r²SCAN gives Ni₂RhSc₃ (space group P4/mmm, No. 123) a DOS within ~0.2 eV of EF of 0.557 states/eV per atom.

PET-OMat-S (machine-learned potential) predicts that ordered Ba₀.₂₅Sr₀.₅Ca₀.₂₅Se (space group P2/m, No. 10) has a volume of 31.7 Å³/atom.